formula, space group, system, functional, remark, result
Ag2InAlSSe3, No. 1, -, PET-OMAD-S (machine-learned potential), -, bulk modulus 53 GPa
MoPt3, Pmmm, -, MACE-MPA-0 (machine-learned potential), -, volume 15.4 Å³/atom
TaNb2MoS8, P-6m2, +4.5% uniaxial strain along [1-100], r2SCAN+D3(BJ), -, mean transverse strain -0.881 %
Lu2SSe2, No. 71, -, PET-OMat-S (machine-learned potential), without LO-TO splitting, highest zone-center phonon frequency 267 cm-1
Tl2AsBi, No. 122, -, SevenNet-0 (machine-learned potential), -, formation energy 0.17 eV/atom
Sc5HfMn4, No. 123, -, r2SCAN meta-GGA, -, transverse speed of sound in a polycrystal 2.664 km/s; elastic Debye temperature 323.3 K
Mg2HfBiO6, R3, +1.2% biaxial strain in the (0001) plane, r2SCAN meta-GGA, -, strain normal to the (0001) plane -0.949 %
Bi3S4, No. 166, -, rVV10+SOC, -, calculated band gap 0.00 eV